First-principles data

Sr₂CuNb₅O₁₀ (strontium copper niobium oxide) (space group Pma2, No. 28) by HSE06 hybrid DFT => calculated minimum direct band gap 2.17 eV
MgHgS₂ (magnesium mercury sulfide) (space group P4̄m2, No. 115) by HSE06 hybrid DFT => calculated minimum direct band gap 2.08 eV, calculated band gap including spin-orbit coupling 2.07 eV
Cs₂In₂S₃Te (space group Cm, No. 8) by HSE06 hybrid DFT => calculated minimum direct band gap 3.04 eV
AgHgGaTe₃ (silver mercury gallium telluride) (space group Cm, No. 8) by HSE06 hybrid DFT => calculated minimum direct band gap 0.34 eV
SnGeSb2Te2 (space group P3m1) by HSE06 hybrid DFT => calculated minimum direct band gap 0.37 eV
Ag₂AsBrHg₂I₂ (space group P4̄m2, No. 115) by HSE06 hybrid DFT => calculated minimum direct band gap 1.09 eV, calculated band gap including spin-orbit coupling 0.96 eV
BiCs₄O₆Pb₂Tl (space group P2₁, No. 4) by HSE06 hybrid DFT => calculated minimum direct band gap 2.40 eV, calculated band gap including spin-orbit coupling 1.92 eV, density 6.18 g/cm3, signed distance to the hull of all other phases (positive above) -5 meV atom⁻¹
CaCu₂PbSnTe₄ (space group P1, No. 1) by HSE06 hybrid DFT => calculated minimum direct band gap 0.45 eV